First-principles data

RPA@r2SCAN run on PdIn [P6/mmm] finished: E − E(CsCl-type) = 65.41 meV atom⁻¹
RPA@PBEsol run on VNi [I4_1/amd] (remark: doubtful: it includes the strain energy of another functional's geometry) finished: E − E(CsCl-type) = -44.17 meV atom⁻¹
LAK run on TiBi [P6_3/mmc], started as NiAs type (remark: doubtful: it includes the strain energy of another functional's geometry) finished: E − E(CsCl-type) = -291.4 meV atom⁻¹